r²SCAN run on LaNiAl4Ge2 (R-3m), (10-10) surface, 3.6 Å film finished: work function φ = 4.31 eV